Compound & Theory & Remark & Thermodynamic threshold energy at 0 K [eV] \\
\hline
process AsHBr(g) + e⁻ → AsH(g) + Br⁺(g) + 2e⁻ & PBE0-D3(BJ)//ωB97X-D3(BJ) & not checked against measurements & 14.44 \\
the gas-phase dissociative electron attachment e⁻ + Si(allyl)(OMe)3 → Si(OMe)3⁻ + allyl & r2SCAN-D4//ωB97X-D3(BJ) & not checked against measurements & 1.81 \\